Within r2SCAN+SOC, the (11-20) surface of HfZr2TiN4 (P3m1) (4.6 Å film) is found to have a density of states N(E) averaged over approximately EF ± 0.2 eV of 0.607 states/eV per atom. A neutral vacant Se site (Va_Se) (next to 2 Mo and 1 Ti) in titanium molybdenum niobium selenide TiMo2NbSe8 (Pmm2) (24-atom cell) was studied in MS-B86bl, where its density of states N(E) averaged over approximately EF ± 0.4 eV equals 0.467 states/eV per atom. the (11-20) BInSb2 surface (P3m1) (8.1 Å film) was studied in DFT (r2SCAN), where its CBM depth below vacuum equals 4.25 eV. A (100) film of V3Ga2 intermetallic (about 10 Å thick) was studied in HISS, where its theoretical energy gap equals 0.00 eV. Within DFT (PBEsol), a neutral vacant Pd site (Va_Pd) (site 3 of 3) in Pd5Ag4Zn intermetallic (P4/mmm) (40-atom cell) is found to have a density of states N(E) averaged over approximately EF ± 0.4 eV of 0.491 states/eV per atom. Cu replacing Pt (Cu_Pt) in platinum arsenide PtAs (P-3m1) (1 in 18) was studied in DFT (PBEsol), where its substitution energy E_sub equals 1.11 eV. Within DFT (PBEsol), the hafnium titanium silicide HfTi2Si3 (C2) is found to have a vL (polycrystal) of 6.638 km s⁻¹, an isotropic aggregate VS of 3.879 km s⁻¹ and a ΘD (elastic) of 516.0 K. the (100) ordered Cd0.4Zn0.6Se surface (I-4m2) (4.1 Å film) was studied in DFT (PBEsol), where its CBM depth below vacuum equals 3.62 eV. Ca3GeN3 (R-3) was studied in DFT-LDA, where its theoretical largest energy gap near the Fermi level equals 0.624 eV and its theoretical HOMO-LUMO gap equals 0.624 eV. Within DFT (r2SCAN), In replacing Ge (In_Ge) (site 2 of 5) in Ge5Se3SnTe3 (Cm) (20% In) is found to have a lattice constant a of 15.04 angstrom, a lattice constant b of 4.109 angstrom, a lattice parameter c of 12.06 angstrom, a mean dopant-site bond length (CN = 3) of 2.829 angstrom and a relative change in volume per atom of 1.308 %. N replacing O (N_O) (site 15 of 15) in Al10Ge2O19 (Cmc2_1) (1 in 38) was studied in RS-DDH, where its theoretical largest energy gap near the Fermi level equals 5.256 eV, its theoretical HOMO-LUMO gap equals 5.256 eV, its net magnetic moment of the simulation cell (spin only) equals 1 μ_B and its maximum atom-resolved spin moment equals 0.644 μ_B. Within r2SCAN+D3(BJ)-ATM, Ge replacing Si (Ge_Si) in palladium silicide Pd4Si (Fdd2) (12.5% Ge) (remark: doubtful: the cells may differ in a second way, such as a distortion that only some of them made, so their differences needn't come from the stated change) is found to have a density of states N(E) averaged over approximately EF ± 0.4 eV of 0.430 states/eV per atom. Within DFT (PBEsol), the (001) surface of Hf3TiIn (Cmcm) (6.5 Å film) is found to have a surface energy γ of 1.79 J/m^2. Within DFT (PBEsol), Ni substituting for Cr in CrGa2AlO6 (R3) (1 in 4) is found to have a substitution energy E_sub of 3.16 eV. The (110) face of TiPt2Al intermetallic (P4/mmm) (6.0 Å film) was studied in hybrid DFT (HSE06) (remark: doubtful), where its density of states N(E) averaged over approximately EF ± 0.2 eV equals 0.473 states/eV per atom. Zn substituting for Ni in MnPdNiAu (I-4m2) (1 in 8) was studied in r2SCAN+rVV10 (remark: doubtful: it includes the strain energy of another functional's geometry), where its substitution energy E_sub equals -1.15 eV.